formula & space group & functional & ΔH$_f$ [eV atom⁻¹] \\
\hline
Fe$_6$CoSi$_7$ & #123 & PET-OMat-S (machine-learned potential) & -0.48 \\
Ba$_4$ZnO$_5$ & #79 & MACE-MPA-0 (machine-learned potential) & -2.26 \\